First-principles data

r2SCAN meta-GGA gives triclinic Rb3MnCr4Sb2O14 (P-1) a density of 4.42 g/cm3, a decomposition energy (negative if stable) of 10 meV per atom and a cohesive energy of the solid of 4.75 eV per atom.